DFT results

Formula, Space group, Functional, Result
Sn5SSe2Te2, R3m, r2SCAN, calculated direct band gap 0.289 eV
Co2HfV, #123, r2SCAN, net spin moment 0.81 Bohr magnetons per atom
Ni3Sn, #194, PBEsol+DMFT, largest lasting magnetic moment of any d shell in the paramagnetic regime 0.084 Bohr magnetons; largest instantaneous d-electron local moment 0.984 Bohr magnetons; quasiparticle mass enhancement factor m*/mb 1.510
AlO6Sr2Ti, #225, PET-OMAD-S (machine-learned potential), bulk modulus B 166 GPa